Computed values

## ZrCo5 [Cmmm]
DFT (LDA) results
net spin moment: 0.86 μ_B/atom

## CsReF6 [R-3]
optB86b-vdW results
net spin moment: 0.25 μ_B/atom

## ScFeC2 [Amm2], same cell size and shape as ErFeC2
HSE03 results
net spin moment: 0.57 μ_B/atom

## LiZnFeO3 [C2]
DFT-r2SCAN results
net spin moment: 0.00 μ_B/atom

## Rb2TlTb3S6 [C2/m], 1 GPa
DFT-HSE06 results
net spin moment: 1.50 μ_B/atom

## Co3Sn4 [C2/m], in the ferromagnetic phase
DFT-r2SCAN results
net spin moment: 0.31 μ_B/atom

## ZnMnAsO [P4/nmm], spins up-up-down-down
DFT-PBEsol results
net spin moment: 0.00 μ_B/atom

## Os4FeGa5 [P4/mmm], under biaxial strain of +1.6% in the (110) plane, other dimensions fixed
DFT-r2SCAN results
net spin moment: 0.22 μ_B/atom